Simulation summary

- amorphous multicomponent oxide with In, Ga and Zn cations in a mole ratio of 1:3:6, Zn atom (bonded to 4 O; 3.59 Å from the defect) at interstitial H (charge -1; as a hydroxyl; nearest metals Zn at 2.4 Å, Ga at 2.4 Å, Ga at 2.6 Å, Ga at 2.8 Å and Zn at 3.1 Å): r2SCAN meta-GGA (remark: not checked against measurements; a learned potential made the glass; metals trap two of the electrons, and in HSE06 such forms are almost never as stable as charge +1; without the cell's charged background, about 0.2 eV higher per unit of positive charge; with the core hole its sign may differ) initial-state zinc 1s core-electron binding energy minus its mean value in the film without defects -0.13 eV, initial-state Zn 1s core-level binding energy shift relative to the same atom in the defect-free structure -0.11 eV
- cation-codoped polar orthorhombic Hf0.5Zr0.5O2 containing Ge (6.25% of cation sites) and Ce (6.25% of cation sites), zero external stress, one special quasi-random Hf14Zr14Ge2Ce2O64 cell, domain-wall-free switching with interchange of the spacer and polar layers: r2SCAN meta-GGA (remark: the same calculation in r2SCAN+rVV10 missed its lab check; another path to the same state is lower; real films switch at far lower fields) forward-switching intrinsic E_c, from the steepest gradient of the energy–polarization path 6.9 MV/cm, ideal coercive field from the steepest point of the switching energy profile, backward 9.2 MV/cm
- bare Cu2O(111), Al atom (in C4H10Al; bonded to 2 C, and to 2 O of the surface) of reacted AlEt3 (split into C4H10Al (on Cu and O) and C2H5O (with O from the slab, with no bond to the surface)), coverage 0.81 per nm²: HSE06 ΔSCF on r²SCAN+rVV10 geometries (remark: its lab check passed, but had no case like this; another termination may be more stable; the surface is metastable, as it has a lower form; its calibration, in a metal, may not carry over; other products may be lower) Al 2p3/2 core ionization energy (relative to the vacuum level of the surface with no adsorbate, calibrated using one experimental peak) 78.35 eV
- amorphous In-Zn oxide (In:Zn = 1:2), In atom (bonded to 6 O; 2.84 Å from the defect) at an O vacancy holding two H (charge 0; as two H on metals; the missing O was bonded to 1 In and 3 Zn; nearest metals Zn at 1.8 Å, In at 1.8 Å, Zn at 2.2 Å, Zn at 2.7 Å and In at 3.2 Å): LAK on r²SCAN geometries (remark: such values missed their lab check, which had only other elements; a learned potential made the glass) ¹¹⁵In NMR quadrupolar coupling parameter C_Q 230 MHz
- ordered Hf0.5Zr0.5O2 (#7), manganese-on-hafnium substitution, polar orthorhombic phase, Hf and Zr in alternate (001) planes, charge 0, spin 3/2, about C1 symmetry, nucleus: O with 1 Mn at 1.92 Å, 1 Hf at 2.23 Å and 1 Zr at 2.24 Å, 1.92 Å from the atom with the most spin: HSE06 hybrid DFT p contribution to the site's PAW-sphere spin magnetisation -0.016 electrons
- reaction SiH3CH3* → CH3* + SiH3* on Ni-terminated δ-Ni2Si(100) (axes b < a < c) precovered with 7.6 CH3 per nm², periodic surface cell of 1.05 square nanometres: rev-vdW-DF2 (remark: this method missed its lab check on clean surfaces' barriers; the layer rearranges into a higher form than its reference, and a lower one may exist; the search may have missed a lower arrangement of the layer; only an estimate, as no saddle converged) E_a from the adsorbed reactant 2.33 eV, activation barrier for the back reaction starting from separately adsorbed products 1.02 eV, transition-state level on the energy profile, with the gas-phase reactant as zero 2.09 eV
- 4H-SiC(11-20), clean before adsorbing 29.8 H nm⁻², removal of one surface atom as SiH4(g), in-plane supercell area: 1.07 nm2: RPBE//r²SCAN+rVV10 (remark: not checked against measurements; a rebuilt layer, which a real surface needn't reach; an upper bound) energy required for removal at the least strongly held site found, any ligands being taken from the surface 1.77 eV
- monoclinic HfO2 (#14), complex of a scandium-on-hafnium substitution and a carbon-on-oxygen substitution, charge +1, spin 1, on the O site with 3 Hf at a mean 2.08 Å, about C1 symmetry, nucleus: O with 3 Hf at 2.05 to 2.12 Å, 2.74 Å from the atom with the most spin: r²SCAN on HSE06 geometries (remark: the ground state is unsure; the sign means little, as η is near 1) e²qQ/h for ¹⁷O 0.50 MHz
- reaction Ru(C2H5)Cp(CO)2* → Ru(C2H5)(CO)2* + (Cp)* on Ru(10-15) precovered with 8.9 NH per nm², periodic surface cell of 1.69 square nanometres: rev-vdW-DF2 (remark: this method missed its lab check on clean surfaces' barriers; the barrier may be too high, as the path starts above the reactants' lowest state; only an estimate, as no saddle converged; it binds differently on the clean surface; the clean surface's value is doubtful) E_TS(covered) − E_TS(clean), both relative to the gas phase 3.83 eV
- decomposition C2H5* → CH3* + CH2* on θ-CuAl2(101) with Al/Cu termination: rev-vdW-DF2 (remark: not checked against measurements) reaction energy with each species adsorbed separately 0.41 eV
- RuAl (Pm-3m), randomly placed interstitial B atoms, 11.8 per 100 lattice sites: DFT (PBEsol) D_calc 7.55 g/cm3, volume change relative to the perfect crystal with the same number of lattice sites (uncertainty at least 0.5 percentage points) 8.9 %
- amorphous ternary oxide containing indium and gallium in a mole ratio of 1 to 5, Ga atom (bonded to 5 O; 3.46 Å from the defect) at an O vacancy (charge 0; the missing O was bonded to 3 Ga; nearest metals Ga at 1.7 Å, Ga at 2.2 Å, Ga at 2.2 Å, Ga at 3.4 Å and Ga at 3.5 Å): LAK on r²SCAN geometries (remark: such values missed their lab check; a learned potential made the glass; includes a lasting rearrangement of the glass) C_Q(⁷¹Ga) 13.5 MHz
- C-type Y2O3, complex of a calcium-on-yttrium substitution and an aluminum-on-yttrium substitution, charge 0, spin 1/2, on the Y site with 6 O at a mean 2.28 Å and the Y site with 6 O at a mean 2.28 Å, about C1 symmetry, nucleus: Y with 6 O at 2.22 to 2.40 Å, 2.22 Å from the atom with the most spin: DD-PBE0 on HSE06 geometries (remark: a lower, rearranged state exists; the isotropic part lacks core polarization) ⁸⁹Y Fermi contact coupling a_iso 9.35 MHz, axial component b of the ⁸⁹Y hyperfine tensor (where A∥ = a + 2b) 0.22 MHz
- reaction 2 Ni(acac)2(g) + 7 AlH3(N(CH3)3)(g) → Ni2Al3(s) + 4 AlH2(acac)(g) + 7 N(CH3)3(g) + 13/2 H2(g), acac: acetylacetonate: ωB97M-V with measured sublimation enthalpies and rev-vdW-DF2's formation energy of the solid (remark: this method missed its lab check) ΔH(298 K) of reaction -8.47 eV
- V_O–N complex near the a-SiO2/β-Ga2O3(-201) interface, distance into β-Ga2O3 from interface 1: 1.0 Å: HSE06 hybrid DFT (remark: one site in one model) total spin magnetization in charge state +3 2 μB, shortest bond distance from the N atom, to a neighbouring O, charge state +3 1.215 Å, intrinsic atomic orbital charge, N atom, q = +3 -0.21 e, Hirshfeld spin on the main spin-bearing atom, O, q = +3 0.94 μB
- reaction Ni(PF3)4* → Ni(PF3)3* + PF3* on Al/Ni-terminated NiAl(110) precovered with 11.0 H per nm², periodic surface cell of 1.64 square nanometres: RPBE//rev-vdW-DF2 (remark: the reactant is unbound in this method, so this means little) E_a from the adsorbed reactant 1.31 eV